hybrid DFT (HSE06) predicts that the (0 1 0) facet of KHO (space group P21/c) (5.9 Å thick film) has an IP of 4.93 eV.
hybrid DFT (HSE06) gives the (1 0 0) facet of Mg2HfO4 (space group C2/m) (21.1 Å thick film) an IP of 7.34 eV.
TM gives a sheet of SnGeS2Se2 (space group Cm) (1 layer) (remark: doubtful) an IP of 5.92 eV.
HISS predicts that the (11-20) facet of Sr2AuN (space group R-3m) (7.6 Å thick film) has an IP of 3.07 eV.
hybrid DFT (HSE06) predicts that the (0 1 0) facet of Mg2Nb2O7 (space group C2/m) (8.7 Å thick film) has an IP of 8.15 eV.
hybrid DFT (HSE06) predicts that the (0 1 0) facet of RuSbAs (space group P21/c) (12.8 Å thick film) has an IP of 5.24 eV.
HLE17 predicts that a freestanding sheet of Sb6S4Se2Te3 (space group Cm) (layer count 2) (remark: doubtful) has an IP of 6.04 eV.
hybrid DFT (HSE06) gives the (1 1 0) facet of NiMoO4 (nickel molybdate) (space group Cmcm) (9.4 Å thick film) an IP of 6.32 eV.
DFT (PBEsol) predicts that the (0 1 0) facet of KTlCdSnTe4 (space group I222) (16.8 Å thick film) has an IP of 5.51 eV.
HISS predicts that the (11-20) facet of CsLaTe2 (space group R3m) (4.7 Å thick film) has an IP of 5.54 eV.
DFT (r2SCAN) gives the (0 1 0) facet of Mg2HgS3 (space group Fdd2) (6.1 Å thick film) an IP of 6.29 eV.
HSE06+D3(BJ) gives a sheet of Al3B5N5P3 (space group Cm) (1 layer) (remark: doubtful) an IP of 5.29 eV.
HISS gives the (100) surface of CaTi2WO8 (space group C2/m) (7.0 Å film) an IP of 8.95 eV.
DFT (PBEsol) predicts that the (0 1 0) facet of SrLaCuTe3 (space group P21/m) (4.4 Å thick film) has an IP of 4.93 eV.
DFT (PBEsol) predicts that a (110) film of Rb2TeO2F4 (about 10 Å thick ({10-10} on the underlying hexagonal axes), with Tl for the outermost Rb) has an IP of 6.50 eV.
r²SCAN+D3(BJ) gives a freestanding sheet of RhTeBr (space group P21/m) (layer count 4) an IP of 6.05 eV.